Computed values

At the r2SCAN with HSE06 band edges level, interstitial O (O$_{i}$) in BaAl$_2$O$_7$B$_2$ in R32 (in the growth that favours it most) shows a formation energy with Fermi level at valence band top (charge +2) of 1.95 eV, a formation energy with Fermi level at valence band top (charge +1) of 1.41 eV, a formation energy with Fermi level at valence band top (charge 0) of 2.29 eV, a formation energy with Fermi level at valence band top (charge -1) of 5.35 eV and a formation energy with Fermi level at valence band top (charge -2) of 8.92 eV.
At the r2SCAN with HSE06 band edges level, an O atom occupying a Sb lattice site (O$_{Sb}$) in half-Heusler PdScSb in F-43m (in the growth that favours it most) shows a formation energy with Fermi level at valence band top (charge 0) of 4.74 eV, a formation energy with Fermi level at valence band top (charge -1) of 4.76 eV, a formation energy with Fermi level at valence band top (charge -2) of 5.23 eV and a formation energy with Fermi level at valence band top (charge -3) of 5.89 eV.
At the r2SCAN with HSE06 band edges level, a Ni atom occupying a Ga lattice site (Ni$_{Ga}$) in Ga$_2$SiSe in I-42d (in the growth that favours it most) (remark: further charges may be stable) shows a formation energy with Fermi level at valence band top (charge 0) of 2.43 eV, a formation energy with Fermi level at valence band top (charge -1) of 3.21 eV, a formation energy with Fermi level at valence band top (charge -2) of 4.53 eV and a formation energy with Fermi level at valence band top (charge -3) of 6.39 eV.
At the r2SCAN+rVV10 with HSE06 band edges level, a S atom occupying a P lattice site (S$_{P}$) in rocksalt lanthanum phosphide (remark: Its formation energy is below zero at every Fermi level, so either the crystal takes up this defect in bulk, or a competing phase that would limit it isn't listed) shows a transition level above valence band (+1/0) of 0.12 eV and a transition level below conduction band (+1/0) of 0.00 eV.
At the DFT-r2SCAN level, the Hg$_7$K$_2$(0001) surface in P-3m1 (terminated by Hg over K) shows a work function of 3.27 eV.
According to r2SCAN+U, TiCaF$_5$ in C2/c has an energy above hull of 0.0 meV/atom and a density of 2.90 g/cm³.
At the r2SCAN+rVV10 with HSE06 band edges level, a H interstitial defect (H$_{i}$) in KInBr$_4$ (potassium tetrabromoindate) in Pnna shows a transition level above valence band (+1/-1) of 2.65 eV and a transition level below conduction band (+1/-1) of 1.45 eV.
According to r2SCAN+U, the neutral F vacancy (V$_{F}$) in CrCaF$_5$ in C2/c (site 8f at 0.23 0.02 0.62, F-rich) has a formation energy of 5.13 eV.
According to DFT-r2SCAN, a random alloy of SrGa1.5Al2.5O7 in C2/c has a volume of 13.5 Å³ per atom.
According to r2SCAN+rVV10, a chemically disordered alloy of LaRu$_{0.75}$Co$_{0.25}$Si in P4/nmm has a volume of 20.8 Å³ per atom.
At the r2SCAN+U+rVV10 level, the (010) surface of KMo2O2Cl7 in C2/c (ending in KCl3 over 2 Cl and O2Cl2) shows a tensile surface stress averaged over directions of 0.0 N/m.
At the DFT-HSE06 level, the Y–F complex (Y$_{Zr}$–F$_{O}$) in monoclinic zirconia (remark: the host may rearrange around Y_Zr(+1)) shows a binding energy (positive if they attract) (Fermi level at the host's own trapped hole's level) of 0.10 eV.
According to r2SCAN with HSE06 band edges, a Mn atom occupying a Cu lattice site (Mn$_{Cu}$) in GaCuSr$_2$O$_3$S in P4/nmm (remark: further charges may be stable) has a unpaired electrons (charge +1) of 5.
At the DFT-r2SCAN level, the Sn$_2$TiO$_4$(111) surface in P4$_2$/mbc (terminated by O over O (out of SnO), Sn (out of SnO) and Sn) shows a surface energy of 0.57 J/m².
According to DFT-r2SCAN, the neutral Ga vacancy (V$_{Ga}$) in GaSc$_2$N in R-3m (Ga-rich) has a formation energy of 1.94 eV.
At the DFT-HSE06 level, the Al–Al complex (Al$_{Ge}$–Al$_{Ge}$) in rutile germanium dioxide shows a transition level above valence band (0/-1) of 0.25 eV, a transition level below conduction band (0/-1) of 3.49 eV, a transition level above valence band (-1/-2) of 0.86 eV and a transition level below conduction band (-1/-2) of 2.88 eV.